Calculated properties

1. aqueous [TeO(C2H5NO2)(OH)2(H2O)], square pyramidal, singlet, ligand bound by 1 carboxyl O, protonated at amine N; ligand, in any protonation state: glycinate: B3LYP-D4/C-PCM with 12 explicit outer waters mean bond length from Te to the ligand's carboxyl O 2.627 Å, mean bond length from Te to oxo 1.875 Å, mean bond length from Te to hydroxide 2.005 Å, mean bond length from Te to water 2.586 Å, number of hydrogen bonds donated to the outer waters 5, number of hydrogen bonds accepted from the outer waters 7